First-principles data

Calculations on nitrogen substituting for oxygen together with added hydrogen near the amorphous Al2O3/amorphous InGaZnO4 interface (2.5 Å into the amorphous InGaZnO4 from interface 1) with HISS (remark: one site in one model; a nearby site is lower; a lower state of another sort isn't counted; includes a wider rearrangement of the stack; the passivant doesn't stay bonded at the defect; its depth differs with its charge; not checked against measurements) yield a binding energy (positive if bound) relative to a free H atom (charge +2 before and after) of 3.34 eV.

Calculations on oxygen-vacancy–hydrogen complex near the amorphous SiO2/amorphous InGaZnO4 interface (model no. 2) (0.5 Å into the amorphous SiO2 from interface 2) with r²SCAN (remark: one site in one model; includes a wider rearrangement of the stack; the passivant doesn't stay bonded at the defect; its depth differs with its charge; not checked against measurements) yield a binding energy (positive if bound) relative to a free H atom (Fermi level at the VBM of amorphous InGaZnO4) of 4.39 eV and a binding energy (positive if bound) relative to a free H atom (Fermi level at mid-gap of amorphous InGaZnO4) of 3.63 eV.

With HISS, we obtain for Cu on In's site with added H near the interface of amorphous Al2O3 on bixbyite In2O3(001) (3.7 Å into the bixbyite In2O3 from interface 1) (remark: one site in one model; not checked against measurements) a binding energy (positive if bound) relative to a free H atom (charge 0 before and after) of 5.19 eV, a binding energy (positive if bound) relative to a free H atom (charge -1 before and after) of 2.72 eV, a binding energy (positive if bound) relative to a free H atom (Fermi level at the VBM of bixbyite In2O3) of 6.37 eV, a binding energy (positive if bound) relative to a free H atom (Fermi level at mid-gap of bixbyite In2O3) of 4.90 eV and a binding energy (positive if bound) relative to a free H atom (Fermi level at the CBM of bixbyite In2O3) of 3.12 eV.

With HSE06, we obtain for a silicon dangling bond with three silicon neighbors after hydrogen addition, close to the interface of SiO2 with Si(001) (0.8 Å into the Si from interface 2) (remark: one site in one model; a lower structure may be missing; this method missed its lab check) a binding energy (positive if bound) relative to a free H atom (charge 0 before and after) of 3.41 eV, a binding energy (positive if bound) relative to a free H atom (Fermi level at the VBM of Si) of 3.41 eV, a binding energy (positive if bound) relative to a free H atom (Fermi level at mid-gap of Si) of 3.41 eV and a binding energy (positive if bound) relative to a free H atom (Fermi level at the CBM of Si) of 3.11 eV.

With r²SCAN, we obtain for missing O atom with H added, near the boundary of amorphous Al2O3 on amorphous InGa3Zn2O8 (0.3 Å into the amorphous InGa3Zn2O8 from interface 1) (remark: one site in one model; not checked against measurements) a binding energy (positive if bound) relative to a free H atom (charge +1 before and after) of 3.06 eV.

With r²SCAN, we obtain for missing In atom with H added, near the boundary of amorphous Al2O3 on amorphous In3GaZn2O8 (2.3 Å into the amorphous In3GaZn2O8 from interface 1) (remark: one site in one model; includes a wider rearrangement of the stack; not checked against measurements) a binding energy (positive if bound) relative to a free H atom (charge -1 before and after) of 4.05 eV.

With r²SCAN, we obtain for a Si dangling bond (backed by three O) with added H near the interface of SiO2 on Si0.75Ge0.25(110) strained to Si (4.3 Å into the amorphous SiO2 from interface 2) (remark: one site in one model; a lower structure may be missing; the same calculation in HSE06 missed its lab check) a binding energy (positive if bound) relative to a free H atom (charge 0 before and after) of 4.25 eV, a binding energy (positive if bound) relative to a free H atom (Fermi level at the VBM of Si0.75Ge0.25) of 3.96 eV, a binding energy (positive if bound) relative to a free H atom (Fermi level at mid-gap of Si0.75Ge0.25) of 4.24 eV and a binding energy (positive if bound) relative to a free H atom (Fermi level at the CBM of Si0.75Ge0.25) of 4.25 eV.

Calculations on tungsten substituting for indium together with added hydrogen near the amorphous HfO2/amorphous In3GaZn2O8 interface (3.0 Å into the amorphous In3GaZn2O8 from interface 1) with HSE06 (remark: one site in one model; not checked against measurements) yield a binding energy (positive if bound) relative to a free H atom (charge +2 before and after) of 1.91 eV.